magnesium oxide, substitutional Ni on the Mg site (Ni_{Mg}), charge -1, spin 1/2, about D2h symmetry, nucleus: Ni with 6 O at 2.15 to 2.26 Å, part of the defect and with the most spin / DFT-HSE06 / net spin on the atom (in its Voronoi cell): 0.949 electrons / net s spin on the atom (in its PAW sphere): 0.007 electrons / net p spin on the atom (in its PAW sphere): 0.001 electrons / net d spin on the atom (in its PAW sphere): 0.940 electrons
indium zinc oxide (amorphous, 2 In per 1 Zn), O atom (bonded to 2 In and 2 Zn; 3.30 Å from the defect) at interstitial H (charge +1; as a hydroxyl; nearest metals In at 2.5 Å, In at 2.6 Å, Zn at 2.7 Å, In at 2.8 Å and Zn at 2.9 Å) / DFT-r2SCAN (remark: not checked against measurements; a learned potential made the glass; without the cell's charged background, about 0.2 eV higher per unit of positive charge; with the core hole its sign may differ) / initial-state O 1s binding-energy shift (relative to its element's mean in the defect-free film): 0.12 eV / initial-state O 1s binding-energy shift (relative to the same atom without the defect): 0.00 eV
zinc-blende GaAs in F-43m, Ir on Ga's site, charge +1, spin 1/2, about C3v symmetry, nucleus: As with 4 Ga at 2.45 to 2.46 Å, 6.14 Å from the atom with the most spin, mean of 3 alike / DFT-HSE06 (remark: sensitive to the k-mesh) / quadrupole coupling eQVzz/h of ⁷⁵As: 13.8 MHz / field-gradient asymmetry η: 0.00 / net spin on the atom (in its Voronoi cell): 0.016 electrons / net s spin on the atom (in its PAW sphere): 0.002 electrons / net p spin on the atom (in its PAW sphere): 0.008 electrons
extra Rb atom in porous organosilicate glass (SiCOH) with two methyl groups to three Si, electron chemical potential at midgap / r2SCAN+rVV10 on r2SCAN geometries (remark: not checked against measurements; the glass is a bond-switching model) / most stable charge state: 1 e
clean Si0.5Ge0.5(001)-(2×1) at the in-plane lattice constant of Si (−2.0% strain), reaction AsH3(g) → AsH2* + H* (dissociative adsorption; AsH2 goes to the Si atom and H to the Ge atom) at the two atoms of one dimer (bare Si and bare Ge), lateral cell area of 2.36 nm² / transition-state theory on HSE06-D3(BJ)//r2SCAN+rVV10 (remark: r2SCAN+rVV10 missed its lab check on barriers; one random arrangement of the alloy) / log10 of the rate constant of crossing the barrier in s⁻¹ (from the adsorbed state, 800 °C): 9.1 / log10 of the rate constant of crossing the barrier in s⁻¹ (from the adsorbed state, 1000 °C): 9.6
atomic H on Ni2Si(100) (δ phase, axes b < a < c, Ni-terminated) precovered with 15.3 Si per square nanometre, lateral cell area: 1.05 nm² / optB88-vdW//rev-vdW-DF2 (remark: the same calculation in rev-vdW-DF2 missed its lab check on clean surfaces) / formation energy (against H2(g)): -0.39 eV / change in adsorption energy from the clean surface (positive if weaker): -0.18 eV
reaction Ir(EtCp)(chd)* → Ir(chd)* + (EtCp)* on Ir(111) precovered with 3.7 NH per nm², 1.61 nm² cell, chd: 1,3-cyclohexadiene / optB88-vdW//rev-vdW-DF2 (remark: the same calculation in rev-vdW-DF2 missed its lab check on clean surfaces' barriers; the layer has a lower arrangement that the search missed; the search may have missed a lower arrangement of the layer; any barrier to entering the layer is left out; DFT didn't follow the whole path; the saddle is mainly another motion than the bond's breaking) / energy of the transition state relative to the gas-phase reactant: 0.11 eV
amorphous In-Zn oxide (In:Zn = 1:3), Zn atom (neighbours O at 1.89, 1.95, 1.97 and 2.00 Å; nearest metal Zn at 2.77 Å), defect-free, quenched sample 5 / LAK ΔSCF on r2SCAN geometries (remark: not checked against measurements; a learned potential made the glass) / core-level Zn 2p binding-energy shift (relative to its element's mean in the defect-free film): -0.06 eV
the aqueous reaction H2O + In(OH)2(NHInCl2(H2O))(H2O) → In(OH)2(NH2)(H2O) + InCl2(OH)(H2O), undissociated molecules at 1 mol/L in pure water, no explicit solvent / PBE0-D3(BJ)/SMD//B3LYP-D4 (remark: checked against only a few measurements) / Gibbs energy of reaction at 25 °C: 16.9 kJ/mol
amorphous In-Ga-Zn-O (In:Ga:Zn = 2:1:3), In atom (bonded to 5 O; to 6 O without the defect; 2.41 Å from the defect) at an O vacancy holding two H (charge +2; as one H on metal and a hydroxyl; the missing O was bonded to 3 In and 1 Zn; nearest metals In at 2.0 Å, Zn at 2.3 Å, In at 2.4 Å, In at 2.8 Å and Zn at 2.8 Å) / LAK on r2SCAN geometries (remark: such values missed their lab check, which had only other elements; a learned potential made the glass) / quadrupole coupling C_Q of ¹¹⁵In: -239 MHz
amorphous Ga2O3 (a-Ga2O3), Ga atom (bonded to 4 O; 3.32 Å from the defect) at an O vacancy holding one H (charge -1; as H on metal; the missing O was bonded to 3 Ga; nearest metals Ga at 1.5 Å, Ga at 1.7 Å, Ga at 2.0 Å, Ga at 3.1 Å and Ga at 3.3 Å) / DFT-r2SCAN (remark: not checked against measurements; a learned potential made the glass; metals trap two of the electrons; without the cell's charged background, about 0.2 eV higher per unit of positive charge; with the core hole its sign may differ) / initial-state Ga 1s binding-energy shift (relative to its element's mean in the defect-free film): 0.07 eV / initial-state Ga 1s binding-energy shift (relative to the same atom without the defect): -0.10 eV
Hf(HI)(NH)I3* → Hf(NH)I3* + HI* on Hf/N-terminated HfN(100) / harmonic transition-state theory on RPBE//rev-vdW-DF2 (remark: freeing the products takes more than this barrier; a reactant or product has no intact minimum) / log10 of the forward rate constant in s⁻¹ (200 °C): 12.2 / log10 of the forward rate constant in s⁻¹ (300 °C): 12.3 / log10 of the forward rate constant in s⁻¹ (400 °C): 12.3